Simulation summary

Crystal; Symmetry; Method; Average volume per atom [Å3/atom]
TiLiNaF₆; No. 149; PET-OMat-S (machine-learned potential); 12.0
Cu₃Fe₂Ge; No. 194; DFT-r2SCAN; 12.5